| formula | space group | method | theoretical bandgap energy [eV] |
|---|---|---|---|
| NbV2In | P4/mmm | HISS | 0.00 |